Co2MoGa in P4/mmm / r²SCAN / Drude plasma frequency 4.61 eV / RMS Fermi velocity 5.63 ×10⁵ m/s / product of resistivity and mean free path 13.9 ×10⁻¹⁶ Ω m² / plasma frequency along the direction where it is lowest 3.95 eV / largest intraband plasma frequency 4.91 eV / ρλ product along the best axis 12.5 ×10⁻¹⁶ Ω m²
Pd₄MgP₂ in Cmmm, #65 / r²SCAN / Drude plasma frequency 3.79 eV / RMS Fermi velocity 4.98 ×10⁵ m/s / product of resistivity and mean free path 19.4 ×10⁻¹⁶ Ω m² / plasma frequency along the direction where it is lowest 3.37 eV / largest intraband plasma frequency 4.12 eV / ρλ product along the best axis 15.7 ×10⁻¹⁶ Ω m²
gittinsite (ZrCaSi₂O₇) / r²SCAN / effective mass of holes at 26° to the a-axis 2.3 m_e / mh* along b 5.7 m_e / m* of holes at 26° from the normal to (001) 6.0 m_e
MgMnSc2O6 in R-3 / r2SCAN+U / valence band edge splitting ΔEv between spin channels 0.04 eV / conduction band edge splitting ΔEc between spin channels 0.57 eV
Sr3Ag3Al2 in Pnma / r²SCAN / density of states at the Fermi level 0.56 per eV per atom
K₂IrF₆ (potassium hexafluoroiridate(IV)) in P-3m1, #164 / r²SCAN / m* of holes parallel to the (001) plane 12 m_e
WTl₃O₇ in Cmcm, #63 / r²SCAN / shortest W–O bond length 1.87 Å / shortest Tl–O bond length 2.22 Å
K3BiTe3 in P213 / r2SCAN+rVV10 / bulk modulus K 13 GPa
Gd2Hf2O7 in C2/m / r²SCAN / O 2p orbital occupancy per atom 4.9 / occupied O 2p band center relative to the valence band maximum -1.65 eV
BaRhBi2 in Cmcm / r2SCAN+rVV10 / mean Bader basin volume V_Bader of Ba 28.5 Å^3 / mean Bader basin volume V_Bader of Rh 23.2 Å^3 / mean Bader basin volume V_Bader of Bi 33.2 Å^3
Hf₂MgSc₉ in P4/mmm, #123 / r²SCAN / elastic stiffness C11 84.2 GPa / elastic stiffness C12 42.9 GPa / elastic stiffness C13 50.3 GPa / elastic stiffness C33 80.2 GPa / elastic stiffness C44 44.8 GPa / elastic stiffness C66 51.5 GPa
Zr5NbRu6 in Immm / r²SCAN / mean imaginary part of the interband dielectric function from 800 to 2500 nm 33